Calculations on single Pd atom on suspended 1H-MoS<sub>2</sub> monolayer with a 21.8° 5-7 tilt grain boundary having Mo-Mo bonds with r2SCAN+rVV10 (remark: not checked against measurements) yield a barrier to pass through the sheet from where it lands of 2.13 eV. With HSE06-D3(BJ)//r2SCAN+rVV10, we obtain for (benzene)(1,3-cyclohexadiene)ruthenium adsorbed on a full inhibitor layer of (dimethylamino)trimethylsilane (bound by SiMe3(NMe2) + H* → SiC3H9* + C2H7N; 2.8 per nm²), less one molecule per cell, on OH-terminated amorphous SiO<sub>2</sub> (4.1 OH nm⁻²) (1.45 nm² surface unit cell) (remark: not checked against measurements; one patch of a glass that a learned potential made; the slab has a lower form) a molecular adsorption energy (negative if bound) of -0.74 eV. Calculations on a surface Hf atom (bonded to 4 O and 2 F, and to F of the adsorbate; 0.9 Å below the adsorbate-free surface's top heavy atom) beside reacted HF (split into F (on Hf) and H (on O)) on F-terminated monoclinic HfO<sub>2</sub>(001) (7.6 bridging F/nm²) (surface coverage 0.95 nm⁻²) with r2SCAN on r2SCAN+rVV10 geometries (remark: one of several forms of this termination; the surface is metastable, as it has a lower form; other products may be lower) yield a Bader charge of Hf (ground state) of 2.73 e and a Bader charge of Hf (with the core hole, counting its charge) of 2.93 e. With a mean-field microkinetic model on optB88-vdW//rev-vdW-DF2 (worse than guessing on published processes), we obtain for plasma-free, thermal ALD of MnP-type RhSi on its own Si-terminated (011) face (indexed with b < a < c), dosing RhCl₃ before SiH₃CH₃ (doses: 10 Pa for 2 s then 100 Pa for 10 s, with 5 s purges) (remark: this model missed its lab check; growth from the precursor alone may be false; saturation is unsure, as dense layers rebuild the surface; unlimited, CVD-like growth from an endless supply of gas, with solid C favoured) a net Rh growth per cycle (400 °C) of 17000 atoms/nm² and a net Si growth per cycle (400 °C) of 13000 atoms/nm². With transition-state theory on HSE06-D3(BJ)//r2SCAN+rVV10 with a ωB97M-V cluster correction, we obtain for the reaction GeH3SiH3(g) → GeH3* + SiH3* (dissociative adsorption) at two bonded surface atoms (bare Si and bare Si) on otherwise H-covered Si(110) (1.25 nm² cell) (remark: r2SCAN+rVV10 missed its lab check on barriers; a lower path may exist) a log10 of the rate constant of crossing the barrier in s⁻¹ (from the adsorbed state, 800 °C) of 8.1 and a log10 of the rate constant of crossing the barrier in s⁻¹ (from the adsorbed state, 1000 °C) of 8.7. With rev-vdW-DF2//r2SCAN+rVV10, we obtain for the etch step (*N)2SiF2 + HCOOH(g) → (*N)SiF2(OCHO) + *NH (HCOOH breaking the Si-N back bond; once the site has reacted with 1 HF; the site also has a dative bond to *NH2) on β-Si<sub>3</sub>N<sub>4</sub>(0001) with 6.0 × 10¹⁴ NH<sub>2</sub>/cm² and 6.0 × 10¹⁴ NH/cm² (1.50 nm² supercell) (remark: r2SCAN+rVV10 missed its lab check on barriers; other bonds change too) a reverse barrier of 3.10 eV. With detailed balance with unit sticking on optB88-vdW//rev-vdW-DF2, we obtain for CoI<sub>2</sub> adsorbed on the Co (0001) facet (remark: the same calculation in rev-vdW-DF2 missed its lab check on binding energies) a log10 of the desorption rate constant in s⁻¹ (200 °C) of -25.3, a log10 of the desorption rate constant in s⁻¹ (300 °C) of -17.9 and a log10 of the desorption rate constant in s⁻¹ (400 °C) of -12.7. With r²SCAN, we obtain for crystalline Si<sub>3</sub>Ge (P-4m2) with 3.8×10²⁰ cm⁻³ of As impurities at 3.12% Ge-site occupancy (ordered alloy supercell, periodic charge-neutral doping, pristine r2SCAN lattice constants, SOC not included) (remark: the same calculation in HSE06 missed its lab check; the sampled k-points may miss some valleys) an optical effective mass (undoped host with as many electrons in jellium) of 0.432 m_e and a unscreened plasma energy (undoped host with as many electrons in jellium) of 1.10 eV. Calculations on a nitrogen–nitrogen defect pair (N<sub>O</sub>–N<sub>O</sub>) in α-alumina (charge +2, spin 1, about C1 symmetry, nucleus: Al with 5 O at 1.84 to 1.97 Å and 1 N at 2.05 Å, 2.05 Å from the atom with the most spin) with PBEsol on HSE06 geometries (remark: the isotropic part lacks core polarization) yield an isotropic ²⁷Al hyperfine coupling a of 24.3 MHz and an axial ²⁷Al hyperfine coupling b (A∥ = a + 2b) of 3.76 MHz. With optB88-vdW//r2SCAN+rVV10, we obtain for the reaction [C2H5O]* + Hf(NEtMe)4 → NEtMe* + [C2H5O]Hf(NEtMe)3 (Hf(NEtMe)4 = tetrakis(ethylmethylamido)hafnium) at a full inhibitor layer of ethanol (bound by EtOH → C2H5O* + ½ H2; 5.7 per nm²) on clean (0001) surface of ruthenium (1.57 nm² surface unit cell) (remark: not checked against measurements) a reaction energy (from the separated reactants to the adsorbed products) of -0.89 eV. Calculations on interstitial C in 4H-SiC in P63mc (4H polytype, charge -1, spin 1/2, about Cs symmetry, nucleus: C with 4 Si at 1.82 to 1.92 Å, 3.7 Å from the atom with the most spin, mean of 2 alike) with r2SCAN on HSE06 geometries (remark: in a test radical the isotropic part was over 25% off the all-electron value) yield an isotropic ¹³C hyperfine coupling a of 10.9 MHz and an axial ¹³C hyperfine coupling b (A∥ = a + 2b) of 2.01 MHz. Calculations on SiI<sub>2</sub>_ads → SiI_ads + I_ads on silicon-terminated tetragonal WSi<sub>2</sub>(112) with RPBE//rev-vdW-DF2 (remark: a pose with a barely broken bond is lower; the saddle is mainly another motion than the bond's breaking) yield an activation barrier from the adsorbed reactant of 0.06 eV. With ωB97X-D3(BJ), we obtain for gaseous Te(OMe) (name: methoxotellurium) a Te-O distance of 1.937 Å. Calculations on BaZn2 in C2/c (r2SCAN structure, axes c < b < a) with PBEsol + Boltzmann transport with a constant relaxation time (remark: the same calculation in r2SCAN missed its lab check on Hall coefficients for a constant mean free path; in the main functional it relaxed into a higher symmetry; the mean Hall coefficient's sign depends on the scattering that is assumed) yield an ordinary weak-field Hall coefficient at 295 K (negative if electron-like) (averaged over directions) of 1.86 ×10⁻¹⁰ m³/C. With r2SCAN+rVV10, we obtain for anatase TiO<sub>2</sub> (112) (bulk I41/amd, free-standing slab, 6 cation layers) (HF adsorbed on both faces, 1 per 29 Å² on each) (remark: not checked against measurements) a spacing between cation layers 1 and 2 (counted from the surface, mean of both faces) of 2.311 Å, a spacing between cation layers 2 and 3 (counted from the surface, mean of both faces) of 2.327 Å and a spacing between cation layers 3 and 4 (counted from the surface, mean of both faces) of 2.321 Å. Calculations on the gas-phase ion-pair dissociation e⁻ + NH<sub>2</sub>Cl → NH<sub>2</sub>⁺ + Cl⁻ + e⁻ with r2SCAN-D4//ωB97X-D3(BJ) (remark: not checked against measurements) yield a thermochemical threshold energy at 0 K of 9.96 eV. Calculations on an adatom of Se on free-standing monolayer GeSe (puckered) with dielectric-dependent range-separated hybrid r2SCAN (remark: depends on the cell's size; an unsure charge correction; a charge is only barely stable; such values missed their lab check) yield a transition level above valence band (+2/+1) of -0.28 eV, a transition level below conduction band (+2/+1) of 2.94 eV and a transition level relative to the vacuum level (+2/+1) of -5.80 eV. With r²SCAN, we obtain for HfO<sub>2</sub> in the tetragonal P42/nmc structure with Be replacing 3.12% of the cations, charge-balanced by vacancies on 1.56% of the O sites (stress-free, Hf<sub>31</sub>BeO<sub>63</sub> SQS supercell, one configuration) (remark: not checked against measurements; the tetragonal cell is distorted, and is tetragonal only on average; the cell is held, and may deform if free) a mean optical permittivity of 4.63. With PBEsol, we obtain for the band of the bend of OH bonded to three In (the higher in wavenumber of 2 such; 3 modes per cell) on hydroxylated bixbyite In2O3(111), with 3.4 bridging OH per nm² (1.8 nm² cell) (remark: not checked against measurements) an infrared intensity (per cell, field normal to the surface) of 0.6 km/mol. Calculations on Ti migration by the vacancy mechanism in Mo2N in I41/amd (on Mo's site, paired with a vacancy of Mo) with r²SCAN yield a Bader charge of Ti (at the transition state) of 1.52 e, a magnetic moment of Ti (at the transition state) of 0.01 μB, a relaxation volume (at the transition state) of 0.4 Å³ and a shortest Ti-N distance (at the transition state) of 1.99 Å. With r²SCAN, we obtain for a Zn atom (bonded to 4 O; 3.87 Å from the defect) at an O vacancy (charge 0; the missing O was bonded to 2 Ga and 1 Zn; nearest metals Ga at 1.6 Å, Ga at 1.7 Å, Zn at 1.8 Å, Ga at 3.7 Å and Zn at 3.9 Å) in amorphous In-Ga-Zn oxide (In:Ga:Zn = 1:3:2) (remark: such values missed their lab check; a learned potential made the glass) a quadrupole coupling C_Q of ⁶⁷Zn of 25.9 MHz and a field-gradient asymmetry η of 0.42. With DD-RSH-CAM, we obtain for a carbon substitutional on oxygen in ordered Hf<sub>0.5</sub>Zr<sub>0.5</sub>O<sub>2</sub> in P-1 (ordered alloy, Wyckoff position 2i with 1 Hf, 2 Zr and 1 O neighbors at an average distance of 2.20 Å) (remark: an unsure finite-size correction) a transition level above valence band (+6/+4) of 3.19 eV and a transition level below conduction band (+6/+4) of 3.33 eV. With r2SCAN + T-matrix and Boltzmann transport, we obtain for a molybdenum substitutional on gallium in zinc-blende gallium phosphide in F-43m (defect charge +1, spin moment 2 μ<sub>B</sub>, phonon-electron scattering not included) (remark: this method missed its lab check on dopants that give free carriers; the defect's scattering is probably a little low; leaves out scattering by the defect's spin or reorientation) a threshold defect concentration (lowering the lattice thermal conductivity at 300 K by 10%) of 1.5e+19 cm⁻³ and a threshold defect concentration (lowering the lattice thermal conductivity at 300 K by 50%) of 1.9e+20 cm⁻³. Calculations on an O atom (bonded to 2 In and 2 Zn; 3.66 Å from the defect) at interstitial H (charge +1; as a hydroxyl; nearest metals Zn at 2.4 Å, Zn at 2.6 Å, Zn at 2.6 Å, Zn at 2.6 Å and Zn at 2.7 Å) in amorphous indium-zinc oxide (1:2 In:Zn) with HSE06 on r2SCAN geometries (remark: such values missed their lab check; a learned potential made the glass; the structure isn't a minimum in HSE06) yield a quadrupole coupling C_Q of ¹⁷O of 1.26 MHz.